First-principles data

With r2SCAN, we obtain for Hf3N4 (space group Pnma) a modulus of rigidity of 127 GPa and an elastic modulus of 317 GPa. Calculations on CuThPO (space group #129) with r2SCAN yield a modulus of rigidity of 81 GPa and an elastic modulus of 204 GPa. With r2SCAN+D4, we obtain for GeSb2O6 (space group #149) a modulus of rigidity of 65 GPa and an elastic modulus of 167 GPa. With r2SCAN, we obtain for MgBeSe2 (space group I-42d) a modulus of rigidity of 30 GPa and an elastic modulus of 78 GPa. With r2SCAN, we obtain for the V-Ni-Au-Zn compound VNi12AuZn2 (space group #139) a modulus of rigidity of 86 GPa and an elastic modulus of 226 GPa. Calculations on magnesium tantalum nitride (Mg2TaN3) (space group #12) with r2SCAN yield a modulus of rigidity of 149 GPa and an elastic modulus of 358 GPa. Calculations on the Co-Pt compound Co8Pt3 (space group #12) with r2SCAN yield a modulus of rigidity of 86 GPa and an elastic modulus of 227 GPa. Calculations on Zr2NF2 (space group #164) with r2SCAN yield a modulus of rigidity of 45 GPa and an elastic modulus of 112 GPa. With r2SCAN+rVV10, we obtain for Sn3Pb7Au3Pt7Zr7Sc3 (space group #160) a modulus of rigidity of 57 GPa and an elastic modulus of 150 GPa. With r2SCAN, we obtain for titanium molybdenum aluminum silicide (TiMoAl2Si2) (space group #22) a modulus of rigidity of 89 GPa and an elastic modulus of 224 GPa. Calculations on Zn17ScLa17GeSi18 (space group #25) with r2SCAN yield a modulus of rigidity of 61 GPa and an elastic modulus of 148 GPa. With r2SCAN, we obtain for Ag2PdCl4 (silver tetrachloropalladate(II)) (space group #130) a modulus of rigidity of 7 GPa and an elastic modulus of 18 GPa. With r2SCAN, we obtain for tantalum indium carbide (Ta6In3C4) (space group #160) a modulus of rigidity of 113 GPa and an elastic modulus of 283 GPa. With r2SCAN, we obtain for AlSbO4 (aluminium antimonate) (space group #109) a modulus of rigidity of 131 GPa and an elastic modulus of 329 GPa. Calculations on the Fe-Ni compound Fe5Ni4 (space group #139) with r2SCAN yield a modulus of rigidity of 72 GPa and an elastic modulus of 193 GPa. Calculations on magnesium zinc telluride (Mg2ZnTe3) (space group #9) with r2SCAN+rVV10 yield a modulus of rigidity of 16 GPa and an elastic modulus of 43 GPa.